r2SCAN+rVV10 predicts that a perovskite CaSnO3(100)/RbSmO2(10-14) junction has an ideal work of separation (W_sep) of 1.16 J m-2, a shortest interatomic distance across the interface of 2.02 Å and an interfacial dipole shift of 2.64 eV.

r2SCAN+rVV10 with HSE06 band edges gives I41md TaAs(103) on Fddd Ag2SO4(111) (remark: this method failed a lab check: a barrier's change between two metals on one substrate) a φ_Bn of 1.51 eV and a φ_Bp of 1.65 eV.

r2SCAN+rVV10 gives a cubic CdSe(110)/tetragonal GeO2(110) junction an ideal work of separation (W_sep) of 0.92 J m-2, a shortest interatomic distance across the interface of 2.24 Å and an interfacial dipole shift of -1.04 eV.

r2SCAN+rVV10 predicts that a LaGa2(0001)/bcc W(110) junction has an ideal work of separation (W_sep) of 3.72 J m-2, a shortest interatomic distance across the interface of 2.64 Å and a ΔΦ (LaGa2 relative to W) of -0.74 eV.